Zr₄HfVN₆ (zirconium hafnium vanadium nitride) (#12) was studied in DFT (PBEsol), where its Debye characteristic temperature from elastic data equals 492.5 K.
In3BP2As2 (Cmm2) was studied in PET-OMat-S (machine-learned potential), where its Debye characteristic temperature from elastic data equals 299.4 K.
Within AM05, ZnCd₂Se₂Te (#119) is found to have a Debye characteristic temperature from elastic data of 178.3 K.
Within AM05, SrBaO4 (C2/m) is found to have a Debye characteristic temperature from elastic data of 354.4 K.
K₂UO₄ (potassium uranium oxide) (#65) was studied in revPBE0, where its Debye characteristic temperature from elastic data equals 267.5 K.
Within DFT (r2SCAN), HfPbO₄ (hafnium lead oxide) (#65) is found to have a Debye characteristic temperature from elastic data of 408.3 K.
Within DFT (PBEsol), Ti5Zn3 (Cmmm) is found to have a Debye characteristic temperature from elastic data of 402.9 K.
1T-PdSe₂ (#164) was studied in r²SCAN+D3(BJ), where its Debye characteristic temperature from elastic data equals 222.3 K.
YMgNO (#29) (lattice parameters set to MgLaNO values) was studied in DFT (PBEsol), where its Debye characteristic temperature from elastic data equals 370.4 K.
CsBe₂I₅ (cesium beryllium iodide) (#5) was studied in DFT (PBEsol), where its Debye characteristic temperature from elastic data equals 116.9 K.
Within DFT (PBEsol), Ta₃Pb intermetallic (#121) is found to have a Debye characteristic temperature from elastic data of 201.2 K.
CaSe2 (C2/c) was studied in optB88-vdW, where its Debye characteristic temperature from elastic data equals 247.9 K.
Within DFT (r2SCAN), KGaPbS₄ (potassium gallium lead sulfide) (#82) is found to have a Debye characteristic temperature from elastic data of 173.1 K.
SrSnS₃ (strontium tin sulfide) (#63) was studied in DFT (PBEsol), where its Debye characteristic temperature from elastic data equals 301.7 K.
Within DFT (PBEsol), Ca2CrP3 (P-1) is found to have a Debye characteristic temperature from elastic data of 379.7 K.
Within DFT (r2SCAN), NbPt (Pnma) is found to have a Debye characteristic temperature from elastic data of 294.8 K.
Within DFT (PBEsol), NbIr intermetallic (#62) is found to have a Debye characteristic temperature from elastic data of 252.3 K.
BaZrTi₂O₇ (barium zirconium titanium oxide) (#5) was studied in DFT (PBEsol), where its Debye characteristic temperature from elastic data equals 393.2 K.
Y3In5 (Cmmm) was studied in DFT (PBEsol), where its Debye characteristic temperature from elastic data equals 251.1 K.
Within DFT (r2SCAN), Y₂PtZn intermetallic (#123) (lattice parameters set to Y₂NiZn values) is found to have a Debye characteristic temperature from elastic data of 275.1 K.
VIr (P4/mmm) (on the lattice of VCu) was studied in DFT (PBEsol), where its Debye characteristic temperature from elastic data equals 414.8 K.
Cu₃AgZn intermetallic (#15) was studied in DFT (PBEsol), where its Debye characteristic temperature from elastic data equals 299.5 K.
Within DFT (PBEsol), Mg₅Ag₆Al intermetallic (#71) (lattice parameters set to Mg₅Ag₆In values) is found to have a Debye characteristic temperature from elastic data of 271.0 K.
Within PET-OMat-S (machine-learned potential), Zr₃CN₂ (#164) is found to have a Debye characteristic temperature from elastic data of 640.4 K.